Q: What does HSE06-D3(BJ)//r²SCAN+rVV10 give for the reaction O-H* + InMe3 → O-InMe2* + CH4 (first ligand exchange) on hydroxylated m-ZrO₂(001) (7.5 bridging OH nm⁻²) (1.07 nm² supercell)?
A: The energy of the slab's lowest unoccupied state relative to the vacuum level after reaction and removal of any gas-phase product is -2.12 eV.

Q: What does HSE06-D3(BJ)//r²SCAN+rVV10 give for the reaction CH3* + H* → CH4(g) (recombinative desorption) at facing atoms of two dimer rows (Si-CH3 and Si-H) on otherwise hydrogen-terminated Si(001)-2×1 surface (2.36 nm² supercell) (remark: its k-points omit Γ, so the gap may be too wide)?
A: The energy of the slab's lowest unoccupied state relative to the vacuum level after reaction and removal of any gas-phase product is -3.75 eV.

Q: What does HSE06-D3(BJ)//r²SCAN+rVV10 give for the reaction Mg-O-H* + LaCp3 → Mg-O-La(C5H5)2* + CpH (next cycle's ligand exchange; following O-H* + MgCp2 → O-Mg(C5H5)* + CpH and then O-Mg(C5H5)* + H2O → O-Mg(OH)* + CpH; the grafted Mg is bonded to two O and one OH of the surface) on OH-terminated α-cristobalite SiO₂(101) with 4.9 OH nm⁻² as single silanols (1.63 nm² supercell) (remark: the reference surface relaxed to a lower form; the starting fragment isn't quite the equation's)?
A: The energy of the slab's lowest unoccupied state relative to the vacuum level after reaction and removal of any gas-phase product is -1.34 eV.

Task: estimate the HSE06-D3(BJ)//r²SCAN+rVV10 result for the reaction Si2H6(g) + H* → SiH3* + SiH4(g) (exchange with a surface group; the molecule's Si atom bonds to the surface group's H atom, and the rest of the molecule stays on the surface) at a surface P atom on H-covered GaP(001)-2×2 (one H on each dimer, 1.18 nm² cell) (remark: its k-points omit Γ, so the gap may be too wide).
Answer: energy of the slab's lowest unoccupied state relative to the vacuum level after reaction and removal of any gas-phase product -2.78 eV

Task: estimate the HSE06-D3(BJ)//r²SCAN+rVV10 result for the reaction Si-N-H* + AlCl3 → Si-N-AlCl2* + HCl (next cycle's ligand exchange; following N-H* + SiCl4 → N-SiCl3* + HCl and then N-SiCl3* + NH3 → N-SiCl2(NH2)* + HCl and then N-SiCl2(NH2)* + NH3 → N-SiCl(NH2)2* + HCl and then N-SiCl(NH2)2* + NH3 → N-Si(NH2)3* + HCl; the grafted Si is bonded to one NH of the surface) on β-Si₃N₄(0001) functionalized with 6.0 NH₂ and 6.0 NH per square nanometer (1.50 nm² supercell).
Answer: energy of the slab's lowest unoccupied state relative to the vacuum level after reaction and removal of any gas-phase product -1.28 eV

Task: estimate the HSE06-D3(BJ)//r²SCAN+rVV10 result for the etch step (*Ge)3GeH + N2O(g) → (*Ge)2GeH-O-*Ge + N2(g) (N2O inserting O into the Ge-Ge back bond) on Ge(111) with a monolayer of H (one on each outermost Ge atom) (1.25 nm² surface cell) (remark: its k-points omit Γ, so the gap may be too wide).
Answer: slab LUMO energy vs. vacuum after reaction, with any gas-phase product removed -3.14 eV

Task: estimate the HSE06-D3(BJ)//r²SCAN+rVV10 result for the reaction O-H* + TiCl4 → O-TiCl3* + HCl (first ligand exchange) on 4H-SiC(0001) with every top-layer Si capped by one OH (0.98 nm² supercell) (remark: on the hexagonally stacked one of this polytype's two terraces).
Answer: energy of the slab's lowest unoccupied state relative to the vacuum level after reaction and removal of any gas-phase product -4.28 eV

Task: estimate the r²SCAN+rVV10 result for the reaction NH3(g) + C2H5* → NH2* + C2H6(g) (exchange with a surface group; the molecule's H atom bonds to the surface group's C atom, and the rest of the molecule stays on the surface) at a surface Al atom on otherwise adsorbate-free AlN(112̄0) (H on an adjacent N atom, 1.07 nm² surface cell) (remark: its k-points omit Γ, so the gap may be too wide).
Answer: energy of the slab's lowest unoccupied state relative to the vacuum level after reaction and removal of any gas-phase product -2.07 eV